HSE06 gives monoclinic BaScCuSe3 (space group P2_1/m) a calculated band gap of 1.3 eV.
MACE-MPA-0 (machine-learned potential) gives tetragonal VWGeSi3 (110) (space group P4mm) (11.3 Å thick film) a surface energy of 1.6 J/m².
PBEsol predicts that a neutral Ti monovacancy (site 4 of 4) in rhombohedral Ti4Pt4GeSi3 (space group R3m) (36-atom supercell, referenced to the pure elements) has a defect formation energy of 4.5 eV.
r2SCAN predicts that neutral O in an interstitial position in cubic hafnium disulfide (space group Fd-3m) (S-rich limit, 24-atom supercell) has a defect formation energy of -0.8 eV.
HSE06 gives a neutral F monovacancy (next to 1 Li) in tetragonal Li2CaHfF8 (space group I-4) (24-atom simulation cell) a calculated widest gap near the Fermi level of 6.505 eV, a calculated gap between filled and empty levels of 1.773 eV, a net spin moment of the cell of 1 μB and a largest spin moment on one atom of 0.151 μB.
GAM predicts that Ga2Al2PSb2As (space group Pmm2) has a shear modulus (Hill average) of 36.32 GPa, a Young's modulus (Hill average) of 88.37 GPa, a highest zone-centre vibration of the computed cell of 370.4 cm⁻¹, an energy of mixing from Ga2Al2PAs3 and Ga2Al2PSb3 in the Pmm2 structure of 28.18 meV/atom, a Poisson's ratio (Hill average) of 0.217 and a Vickers hardness (empirical estimate) of 5.484 GPa.
PBEsol predicts that monoclinic RbAgS3 (space group C2/c) has an energy of formation of -0.4 eV per atom.
PBEsol gives a Sn substitutional on Ga (site 2 of 2) in monoclinic In3Ga2P4As (space group Cm) (1/6 substitution) (remark: doubtful) a substitution energy of 1.1 eV.
HISS predicts that a (10-10)-oriented film of Rb2AgRhCl6 (~12 Å thick, indexed on the ordered crystal's axes, outermost Rb replaced by Cs) has an ionization potential of 6.3 eV.
PBEsol predicts that orthorhombic Cs2PdH2 (space group Pnnm) has a lowest optical phonon at the zone centre (negative if imaginary) of 27.34 cm⁻¹.
MACE-MPA-0 (machine-learned potential) predicts that hexagonal Hf3ZrIn3 (space group P6_3/m) (remark: without LO-TO splitting) has a top optical phonon of 140 cm⁻¹.
HSE06 predicts that a neutral As-on-P antisite in B2PAs (space group Cm) (under +1.2% of biaxial strain in the (10-10) plane ({211} on the underlying cubic axes), 36-atom cell, from the pure elements) (remark: doubtful: it includes the strain energy of another functional's geometry) has a defect formation energy of 0.6 eV.
r2SCAN+SOC gives neutral interstitial Mg in hexagonal Mg7Ga4 (space group P-6m2) (Mg-rich limit, 33-atom supercell) (remark: doubtful: it includes the strain energy of another functional's geometry) a defect formation energy of 0.6 eV.
LDA predicts that tetragonal CaNbIr2Al (100) (space group I-4m2) (6.2 Å thick film) (remark: doubtful: it includes the strain energy of another functional's geometry) has a surface energy of 2.0 J/m².
HSE06 gives rhombohedral Ga4BAs4Sb (11-20) (space group R3m) (3.9 Å thick film) a calculated band gap of 2.1 eV.
r2SCAN+D3(BJ) predicts that triclinic HgVO3 (space group P-1) (remark: doubtful) has a hole mass (harmonic mean over directions) of 0.967 m_e.